Computed values

crystal; system; functional; remark; initial-state Zn 1s binding energy relative to the average for zinc in the defect-free film [eV]; Zn 1s BE shift (initial state only, same atom, defective minus pristine) [eV]
amorphous InGaZnO4 (cooled at 270 K/ps); "Zn atom (bonded to 5 O; 2.52 Å from the defect) at interstitial H (charge +1; as a hydroxyl; nearest metals Ga at 2.3 Å, Zn at 2.5 Å, Zn at 2.7 Å, In at 2.8 Å and In at 3.5 Å)"; DFT (r2SCAN); "not checked against measurements; a learned potential made the glass; includes a lasting rearrangement of the glass; without the cell's charged background, about 0.2 eV higher per unit of positive charge; with the core hole its sign may differ"; -0.28; 0.22